At the DFT-r2SCAN level, HfNbMo14 (space group #65) shows a C_abs/V of a small sphere in water (400–700 nm) of 9.6 μm²/μm³ and a C_abs/V of a small sphere in water (700–1350 nm) of 3.8 μm²/μm³.